First-principles data

crystal & space group & case & method & remark & substitution energy [eV] \\
\hline
rhombohedral BaPdZn₂ & R3m, no. 160 & Ga at the Zn position (site 2 of 2), 1 of 16 replaced & MACE-MPA-0 (machine-learned potential) & - & -0.27 \\
hexagonal Zr₅Ga₄ & P6₃/mcm, no. 193 & Pb at the Ga position (8-fold site), 1 of 16 replaced & r2SCAN+SOC & - & 1.56 \\
tetragonal In₃PAsSb & P4̄m2, no. 115 & Ge at the In position (next to 2 As and 2 P), 1 of 12 replaced & r2SCAN meta-GGA & doubtful & 1.34 \\
rhombohedral V₇Al & R3̄m, no. 166 & Si at the Al position, 1 of 4 replaced & HSE06 hybrid DFT & doubtful: it includes the strain energy of another functional's geometry & -0.97 \\
MgLa2Al7 & P-4m2 & Cd substituting for Al (site 1 of 5), 1 in 28 & optB88-vdW & doubtful: it includes the strain energy of another functional's geometry & 0.01 \\
Magnéli phase tetratitanium heptoxide & - & Nb at the Ti position (site 4 of 4), 1 of 16 replaced & DFT (PBEsol) & doubtful & 1.73 \\
tetragonal Ti₂IrRhCo₂Al₂ & P4̄m2, no. 115 & Fe at the Co position (site 1 of 2), 1 of 8 replaced & PET-OMat-S (machine-learned potential) & - & 0.07 \\
Mo3N2 & R-3m & C substituting for N, 1 in 14 & DFT (PBEsol) & - & 0.99 \\
hexagonal KCdCO₃F & P6̄c2, no. 188 & Ba at the K position, 1 of 6 replaced & SCAN+rVV10 & doubtful: it includes the strain energy of another functional's geometry & -1.09 \\
moissanite-6H (silicon carbide) & - & Se at the Si position (site 3 of 3), 1 of 24 replaced & r2SCAN meta-GGA & - & 6.43 \\
tetragonal Rb₃IrO₄ & I4/mmm, no. 139 & Rh at the Ir position, 1 of 4 replaced & r2SCAN meta-GGA & - & 1.34 \\
rhombohedral Ti₈C₅ & R3̄m, no. 166 & Rh at the Ti position (3-fold site), 1 of 16 replaced & DFT (PBEsol) & - & 0.99 \\
tetragonal Ti₁₂AgZn₃ & P4/mmm, no. 123 & Cu at the Zn position (site 2 of 2), 1 of 6 replaced & r2SCAN+SOC & doubtful: it includes the strain energy of another functional's geometry & 0.61 \\
B2 cobalt aluminide & - & In at the Al position, 1 of 16 replaced & DFT (PBEsol) & - & 2.07 \\
tetragonal SrNiGe₃ & I4mm, no. 107 & Fe at the Ni position, 1 of 5 replaced & r2SCAN meta-GGA & - & 1.36 \\
cubic Ni₄AgIn & F4̄3m, no. 216 & Pd at the Ag position, 1 of 4 replaced & PET-OMAD-S (machine-learned potential) & not the ground state & -0.62 \\
tetragonal SrRuRhP₂ & I4̄m2, no. 119 & Hf at the Sr position, 1 of 5 replaced & SOGGA & doubtful: it includes the strain energy of another functional's geometry & 1.80 \\
AgCuHgSiSe4 & I-4 & Au substituting for Hg, 1 in 4 & BEEF-vdW & doubtful: it includes the strain energy of another functional's geometry & 0.49 \\
orthorhombic Sn₄SeTe₃ & Cmmm, no. 65 & Br at the Se position, 1 of 4 replaced & r2SCAN+rVV10 & doubtful: it includes the strain energy of another functional's geometry & 0.18 \\
rhombohedral Ca₃ZnO & R3̄m, no. 166 & In at the Zn position, 1 of 7 replaced & DFT (PBEsol) & - & -1.07 \\
tetragonal Hg₂SnSiAs₄ & I4̄, no. 82 & Li at the Hg position (site 2 of 2), 1 of 8 replaced & HSE06 hybrid DFT & doubtful: it includes the strain energy of another functional's geometry & -0.54 \\
tetragonal TaW₇ & P4/mmm, no. 123 & Zr at the Ta position, 1 of 4 replaced & PET-OMAD-S (machine-learned potential) & - & 0.59 \\
zinc blende ZnS & F4̄3m, no. 216 & Nb at the Zn position, 1 of 16 replaced & DFT (PBEsol) & - & 2.86 \\
rhombohedral TiW & R3, no. 146 & vanadium at the Ti position (12-fold site), 1 of 16 replaced & HSE06 hybrid DFT & - & 0.13 \\
tetragonal Nb₅Te₄ & I4/m, no. 87 & Ta at the Nb position (12-fold site), 1 of 15 replaced & DFT (PBEsol) & - & 0.18 \\
rhombohedral LiLuS₂ & R3̄m, no. 166 & As at the S position, 1 of 14 replaced & r2SCAN meta-GGA & - & 3.46 \\
Ti3Pt2NiGe3 & Imm2 & In substituting for Ge (next to 2 Ni, 2 Pt and 6 Ti), 1 in 12 & HSE06 hybrid DFT & doubtful: it includes the strain energy of another functional's geometry & 1.77 \\
β-arsenic telluride & R3̄m, no. 166 & Pb at the As position, 1 of 14 replaced & r2SCAN+D3(BJ) & - & -0.53 \\
cubic Nb₆PtAg & Pm3̄, no. 200 & Cu at the Pt position, 1 of 4 replaced & r2SCAN meta-GGA & - & 2.17 \\
monoclinic Hf₂VPd₂Ni₂As₄ & Pm, no. 6 & In at the Pd position (10-fold site), 1 of 6 replaced & vdW-DF2 & doubtful: it includes the strain energy of another functional's geometry & 2.21 \\
orthorhombic AgCu₃Al₁₂ & Fmmm, no. 69 & Li at the Cu position (next to 4 Ag and 8 Al), 1 of 6 replaced & r2SCAN meta-GGA & - & -0.14 \\
LuCuSi & P63/mmc & Y substituting for Lu, 1 in 8 & DFT (PBEsol) & - & -0.12 \\